DFT results

reaction 3 Zr(CH3)2Cp2(g) + 2 SiCl4(g) → ZrSi2(s) + 2 ZrCl4(g) + 6 C2H4(g) + 12 C2H2(g) by RPBE//rev-vdW-DF2 (remark: this method missed its lab check, putting depositions too far uphill) → electronic reaction energy 23.79 eV, reaction free energy with each gas at 1 bar (200 °C) 10.64 eV, reaction free energy with each gas at 1 bar (300 °C) 8.15 eV, reaction free energy with each gas at 1 bar (400 °C) 5.67 eV
reaction WH2Cp2(g) + 10 H2O(g) → W(s) + 10 CO(g) + 16 H2(g) by r2SCAN+rVV10//rev-vdW-DF2 (remark: this method missed its lab check, putting depositions too far uphill) → electronic reaction energy 17.10 eV, reaction free energy with each gas at 1 bar (200 °C) 4.34 eV, reaction free energy with each gas at 1 bar (300 °C) 2.36 eV, reaction free energy with each gas at 1 bar (400 °C) 0.35 eV
the reaction Mo(C6H6)2(g) + 10 O3(g) → Mo(s) + 12 CO2(g) + 6 H2O(g) by r2SCAN+rVV10//rev-vdW-DF2 (remark: this method missed its lab check, putting depositions too far uphill) → electronic reaction energy -80.67 eV, reaction free energy with each gas at 1 bar (200 °C) -84.94 eV, reaction free energy with each gas at 1 bar (300 °C) -85.94 eV, reaction free energy with each gas at 1 bar (400 °C) -86.93 eV
reaction 1/2 [ScCl3]2(g) + SiCl4(g) + 7/2 H2(g) → ScSi(s) + 7 HCl(g) by rev-vdW-DF2 (remark: this method missed its lab check, putting depositions too far uphill) → electronic reaction energy 6.54 eV, reaction free energy with each gas at 1 bar (200 °C) 5.14 eV, reaction free energy with each gas at 1 bar (300 °C) 4.85 eV, reaction free energy with each gas at 1 bar (400 °C) 4.56 eV